DFT results

Formula, Symmetry, System, Functional, Remark, Result
β-Si3N4, P63/m, "vacancy of Si next to interstitial H, net spin 0 μB at charge +1 and 1 μB at charge 0, in a metastable form at charge 0", HISS, "the same atoms are lower as another defect; such barriers missed their lab check, and real ones can be far lower", "ΔEb for hole capture, q = 0 (classical, from potential energy curves along the configuration coordinate) 0.04 eV; hole capture barrier from Marcus theory (initial charge state 0) 0.05 eV"
HfZrO4, Pc, "Ti on Hf's site, net spin 1 μB at charge +1 and 0 μB at charge 0", hybrid DFT (HSE06), "the same atoms are lower as another defect; the host also self-traps holes; from an extrapolated curve; such barriers missed their lab check, and real ones can be far lower", "ΔEb for hole capture, q = 0 (classical, from potential energy curves along the configuration coordinate) 0.09 eV; hole capture barrier from Marcus theory (initial charge state 0) 0.11 eV"
hexagonal germanium dioxide, -, "S at the O position, net spin 1 μB at charge +1 and 0 μB at charge 0", DD-r²SCAN, "the same atoms are lower as another defect; such barriers missed their lab check, and real ones can be far lower", "ΔEb for hole capture, q = 0 (classical, from potential energy curves along the configuration coordinate) 0.85 eV; hole capture barrier from Marcus theory (initial charge state 0) 0.65 eV"
4H-silicon carbide, "P6₃mc, no. 186", "H interstitial defect neighboring As at the Si position, on the quasi-cubic site of Si, net spin 1 μB at charge +1 and 0 μB at charge 0, in a metastable form at charge +1", HISS, "one charge is never the lowest (negative U); such barriers missed their lab check, and real ones can be far lower", "classical thermal barrier for electron capture from the 1D configuration-coordinate model, starting charge state +1 1.77 eV; non-radiative electron-capture barrier by Marcus theory, starting from charge state +1 1.71 eV; ΔEb for hole capture, q = 0 (classical, from potential energy curves along the configuration coordinate) 0.03 eV; hole capture barrier from Marcus theory (initial charge state 0) 0.02 eV"
gallium nitride (GaN), -, "N vacancy neighboring Ge at the Ga position, net spin 0 μB at charge +2 and 1 μB at charge +1, in a metastable form at charge +1", DFT (r2SCAN), "the pair isn't bound at some charges; from an extrapolated curve; such barriers missed their lab check, and real ones can be far lower", "classical thermal barrier for electron capture from the 1D configuration-coordinate model, starting charge state +2 0.00 eV"
θ-alumina, "C2/m, no. 12", "F at the O position, on the O site with 3 Al neighbours at a mean 1.79 Å, net spin 0 μB at charge +1 and 1 μB at charge 0, in a metastable form at charge +1", HISS, "one charge is never the lowest (negative U); from an extrapolated curve; such barriers missed their lab check, and real ones can be far lower", "classical thermal barrier for electron capture from the 1D configuration-coordinate model, starting charge state +1 0.30 eV; non-radiative electron-capture barrier by Marcus theory, starting from charge state +1 0.29 eV; hole capture barrier from Marcus theory (initial charge state 0) 1.26 eV"
m-hafnium oxide, -, "La at the Hf position neighboring C at the O position, on the O site with 3 Hf neighbours at a mean 2.08 Å, net spin 1 μB at charge +2 and 2 μB at charge +1, in a metastable form at charge +2", DFT (r2SCAN), "it has rearranged away from the named sites; one charge is never the lowest (negative U); the host also self-traps holes; from an extrapolated curve; such barriers missed their lab check, and real ones can be far lower", "ΔEb for hole capture, q = +1 (classical, from potential energy curves along the configuration coordinate) 0.04 eV"
monoclinic zirconia, -, "As at the O position, on the O site with 4 Zr neighbours at a mean 2.21 Å, net spin 0 μB at charge +3 and 1 μB at charge +2, in a metastable form at charge +2", DFT (r2SCAN), "it has rearranged away from the named sites; one charge is never the lowest (negative U); from an extrapolated curve; such barriers missed their lab check, and real ones can be far lower", "classical thermal barrier for electron capture from the 1D configuration-coordinate model, starting charge state +3 0.00 eV; non-radiative electron-capture barrier by Marcus theory, starting from charge state +3 0.01 eV"
bixbyite indium oxide, "Ia-3, no. 206", "Mg at the In position, on the In site with 6 O neighbours at a mean 2.19 Å, net spin 1 μB at charge 0 and 0 μB at charge -1, in a metastable form at charge -1", DD-r²SCAN, "the same atoms are lower as another defect; the host also self-traps holes; from an extrapolated curve; such barriers missed their lab check, and real ones can be far lower", "ΔEb for hole capture, q = -1 (classical, from potential energy curves along the configuration coordinate) 0.03 eV; hole capture barrier from Marcus theory (initial charge state -1) 0.00 eV"